We ran r2SCAN meta-GGA on Rh₂Ir₅Pt (#21) and found that its density of states within about 0.4 eV of the Fermi level is 1.039 states/eV per atom, its shear modulus (Hill average) is 201.6 GPa, its Young's modulus (Hill average) is 505.6 GPa, its energy of mixing from RhPt3 and RhIr3 in the I4/mmm structure is 14.53 meV/atom, its Poisson's ratio (Hill average) is 0.254 and its longitudinal speed of sound in a polycrystal is 5.539 km/s.
When Zr substituting for Hf (next to 4 C and 1 N) in Hf8C4N3 (C2/m) (1 in 16) is calculated with r2SCAN meta-GGA, the density of states within about 0.4 eV of the Fermi level is 0.231 states/eV per atom.
When the (010) surface of TiCoSn (#62) (8.1 Å thick film) is calculated with r2SCAN meta-GGA, the surface energy is 1.81 J/m2.
We ran PBEsol+DMFT on Nb incorporated on the Co sublattice in CsCl-type cobalt monosilicide (substitution level 1/16) and found that its largest lasting moment of a d shell in the paramagnet is 0.368 μB and its largest instantaneous moment of a d shell is 1.663 μB.
When neutral Te on the Pt site (next to 3 Se and 3 Te) in PtSeTe (#164) (pure-element reservoirs, 36-atom supercell) is calculated with TM (remark: doubtful: it includes the strain energy of another functional's geometry), the formation energy is 1.51 eV.
When undoped Ca2SnO4 (Pbam) is measured, the band gap is 5.05 eV. We ran B3PW91 on Zr incorporated on the Ca sublattice in dicalcium stannate (Ca₂SnO₄) (#55) (substitution level 1/8) and found that its calculated widest gap near the Fermi level is 2.186 eV and its calculated gap between filled and empty levels is 1.971 eV.
We ran DD-r2SCANH on the neutral Si vacancy in SnGe₂SiSe₈ (#81) (simulation box of 48 atoms) and found that its calculated widest gap near the Fermi level is 1.742 eV and its calculated gap between filled and empty levels is 1.742 eV.
When neutral Bi on the Eu site in EuBi₂O₄Cl (#123) (simulation box of 32 atoms) is calculated with HSE12s, the net spin moment of the cell is 18 μB and the largest spin moment on one atom is 5.984 μB.
When the (010) surface of Au8Ag3Al2 (Cmmm) (7.5 Å film) is calculated with DFT-LDA, the density of states within about 0.2 eV of the Fermi level is 0.250 states/eV per atom.
When the (100) surface of Cd₄HgSeTe₄ (#44) (4.5 Å thick film) is calculated with r2SCAN meta-GGA, the calculated smallest direct gap is 2.141 eV.
When the (11-20) surface of CuTiGe (#186) (6.1 Å thick film) is calculated with r2SCAN meta-GGA, the surface energy is 1.75 J/m2.
We ran r2SCAN meta-GGA on the (010) surface of CoTiRhSe₄ (#8) (5.2 Å thick film) and found that its ionization potential is 5.31 eV.
We ran r2SCAN meta-GGA on the (110) surface of Y₅Ag (#123) (5.0 Å thick film) and found that its work function is 2.75 eV.
When a neutral Sn interstitial in TiTaSn₄ (#140) (simulation box of 24 atoms) is calculated with r2SCAN meta-GGA, the density of states within about 0.4 eV of the Fermi level is 0.483 states/eV per atom.
When a neutral Ga-on-Sb antisite (site 2 of 3) in Ga4AlAs2Sb3 (Cm) (30-atom cell) is calculated with r2SCAN meta-GGA, the mean outward shift of the defect site's first shell of neighbours is -0.161 Å and the largest shift of a host atom is 0.172 Å.
When NpNi₂ (#12) is calculated with OFR2, the density of states within about 0.4 eV of the Fermi level is 1.566 states/eV per atom and the largest spin moment on one atom is 3.253 μB.